DFT results

Ta incorporated on the Ge sublattice in Bi2 Ge1 Te4 in R-3m, rhombohedral (1 in every 4 substituted) was studied in r²SCAN+rVV10, where its substitutional energy equals 1.1 eV.